DFT results

DFT-PBEsol run on In4AlP4Sb in R3m, +1% uniaxial strain along [0001] finished: computed band gap = 0.0 eV